With HSE, we obtain for the (001) surface of orthorhombic CsReO4 (space group Pnma) (terminated by O over O and Re, from the bulk band edges) a CBM depth below vacuum of 2.83 eV.
Calculations on the (110) surface of orthorhombic Ba2PtO3 (space group Immm) (terminated by a half-occupied layer of O over Ba2PtO2, from the bulk band edges) with r²SCAN yield a VBM depth below vacuum of 3.62 eV.
Calculations on the (11-1) surface of monoclinic ordered Hg0.5Cd0.5O (space group C2/m) (terminated by O over HgCd) with r²SCAN yield a filled surface-state level above Ev of 0.20 eV and a tensile surface stress τ averaged over in-plane directions of 0.5 N/m.
With r²SCAN, we obtain for the (112) surface of La2RuRh3P4 (space group P-4m2) (ending in Rh over P) a tensile surface stress τ averaged over in-plane directions of 2.0 N/m.
With HSE, we obtain for a defect pair of substitutional In and substitutional Si in Ge (remark: shallow levels aren't counted) a stable charge state for all Fermi levels in the gap of -1 e.
Calculations on the (001) surface of tetragonal AgCu2SbS4 (space group I-42m) (terminated by a half-occupied layer of Cu over 2 S) with r²SCAN yield a surface energy γ of 0.34 J m-2.
Calculations on the (101) surface of tetragonal ordered Mg0.5Zn0.5SiAs2 (space group I-4) (terminated by a half-occupied layer of As over Zn, from the bulk band edges) with HSE yield a VBM depth below vacuum of 5.12 eV.
With r²SCAN with HSE06 band edges, we obtain for a Sn vacancy in monoclinic Zn2Sn2As3N (space group C2) (remark: further charges may be stable) a (2+/0) transition level above the valence band of 0.04 eV and a (2+/0) transition level below the conduction band of 0.24 eV.
Calculations on the (10-1) surface of MgSn5Te6 (space group C2/m) (ending in Te over MgSn5Te4) with r²SCAN+rVV10 yield a tensile surface stress τ averaged over in-plane directions of 0.0 N/m.
Calculations on substitutional Pm on the Zn site in tetragonal Zn3BeTe4 (space group I-42m) (Wyckoff position 2a at (0, 0, 0), chemical potentials most favourable to the defect) with r²SCAN+rVV10 with HSE06 band edges yield a defect formation energy ΔHD,q (q = +1, EF = EV) of 0.97 eV, a defect formation energy ΔHD,q (q = 0, EF = EV) of 2.87 eV, a defect formation energy ΔHD,q (q = -1, EF = EV) of 5.07 eV, a defect formation energy ΔHD,q (q = -2, EF = EV) of 7.76 eV and a defect formation energy ΔHD,q (q = -3, EF = EV) of 11.09 eV.
Calculations on a Rb vacancy in orthorhombic RbSmMo2O8 (space group Pbcn) (at the chemical potential limit most favorable to the defect) with r²SCAN with HSE06 band edges (remark: further charges may be stable) yield a midgap formation energy of 0.69 eV.
With r²SCAN, we obtain for the (001) surface of tetragonal YbGa2Al2 (space group I4/mmm) (terminated by a half-occupied layer of Yb over Ga) a surface energy γ of 0.94 J m-2.
With r²SCAN, we obtain for a neutral Sc vacancy in B2 ScAl (space group Pm-3m) (Sc-rich conditions) an unrelaxed defect formation energy of 1.88 eV and a variation of the total magnetic moment of 0.0 Bohr magnetons.
With r²SCAN with HSE06 band edges, we obtain for Si on Al's site in ScAlTeO6 (space group P-31c) (in the growth that favours it most) (remark: further charges may be stable) a defect formation energy ΔHD,q (q = +1, EF = EV) of -1.99 eV.
Calculations on the (10-11) surface of rhombohedral Zr5C3N2 (space group R-3m) (terminated by C over Zr, N, Zr and Zr) with r²SCAN yield an electron work function of 4.28 eV.
With r²SCAN+rVV10, we obtain for a self-localized hole in tetragonal In2Te3 (space group I4_1md) (remark: no self-trapped carrier was found) a self-trapping energy EST of 0.00 eV.
Calculations on the (100) surface of CaAu3Ga (space group Pa-3) (ending in Au over CaGa) with r²SCAN yield a tensile surface stress τ averaged over in-plane directions of 1.6 N/m.
Calculations on the (001) surface of monoclinic AgGeSiP3 (space group Cm) (terminated by P over Ge) with r²SCAN yield an electron work function of 5.17 eV.
With HSE, we obtain for a Te antisite on the F site in tetragonal BaAgTeF (space group P4/nmm) a (+/0) donor level above the valence band of 0.48 eV, a (+/0) donor level below the conduction band of 2.04 eV, a (0/-) acceptor level above the valence band of 0.82 eV and a (0/-) acceptor level below the conduction band of 1.70 eV.
With r²SCAN+rVV10, we obtain for orthorhombic PdTe4 (space group Pmna) a shortest Pd–Te distance of 2.70 Å.
Calculations on a neutral V vacancy in D022 VPd3 (space group I4/mmm) (V-rich) with r²SCAN yield an energy of formation of 2.46 eV.
Calculations on triclinic HfS2Br2 (space group P-1) with HSE yield a calculated single-layer band gap of 2.80 eV.
Calculations on the (111) surface of inverse perovskite La3InN (terminated by a half-occupied layer of N over La3In) with r²SCAN+rVV10 yield a shift of the outer N atoms toward the vacuum, relative to the slab midplane of -0.65 Å.
Calculations on substitutional C on the O site in monoclinic ZrO2 (crystallographic site 4e, x/a = 0.43, y/b = 0.17, z/c = 0.66) with HSE (remark: further charges may be stable) yield a PL FWHM (300 K, electron capture, initial charge +4) of 0.78 eV.
With r²SCAN, we obtain for the (001) surface of orthorhombic MgAg3Zn4 (space group Immm) (terminated by MgAg over AgZn) an electron work function of 3.91 eV.
Calculations on a defect pair of substitutional S on the O site and substitutional Zr on the Si site in alpha-quartz SiO2 (space group P3_221) with PBE0 yield a binding energy of the complex (S_O^{+} + Zr_Si^{0} -> (S_O-Zr_Si)^{+}, positive if bound) of 0.82 eV, a binding energy of the complex (S_O^{0} + Zr_Si^{0} -> (S_O-Zr_Si)^{0}, positive if bound) of 0.14 eV and a binding energy of the complex (S_O^{0} + Zr_Si^{-} -> (S_O-Zr_Si)^{-}, positive if bound) of 0.59 eV.
Calculations on monoclinic C8H6Br2Cu2N4 (space group P2_1/c) with r²SCAN+rVV10 yield a shortest C–H distance of 1.08 Å, a shortest C–N distance of 1.33 Å, a shortest C–C bond length of 1.38 Å, a shortest Cu–N distance of 1.93 Å and a shortest Cu–Br distance of 2.44 Å.
With r²SCAN, we obtain for cubic YNi4In (space group F-43m) an atomic volume of 14.2 Å³ per atom.
With r²SCAN+rVV10 with HSE06 band edges, we obtain for substitutional N on the O site in O1-NiO2 (space group P-3m1) (in equilibrium with the competing phases the host would decompose into) a midgap formation energy of 4.53 eV.
With r²SCAN+rVV10 with HSE06 band edges, we obtain for the Se self-interstitial in tetragonal SiSe2 (space group I-42d) (remark: further charges may be stable) a zero-phonon line for electron capture in charge state +1 of 2.88 eV, a Franck-Condon shift dFC for capture of an electron by a center of charge +1 of 0.29 eV, a mean phonon energy of the q → q − 1 electron-capture transition with q = +1 of 29 meV, a lower-bound Huang-Rhys factor for capture of an electron by the defect with charge +1 of 10.1, a classical activation energy for non-radiative electron capture by a centre of charge +1 of 5.74 eV and a peak photon energy emitted if electron capture by the +1 charge state is radiative of 2.59 eV.
Calculations on the (001) surface of tetragonal Ti4Fe5Al (space group P4/mmm) (terminated by Fe over Ti) with r²SCAN yield an electron work function of 3.84 eV.
With r²SCAN with HSE06 band edges, we obtain for N on O's site in SnTaO3 (space group C2) (site 4c at 0.14 0.03 0.33) a (+/0) donor level above the valence band of 0.06 eV and a (+/0) donor level below the conduction band of 0.00 eV.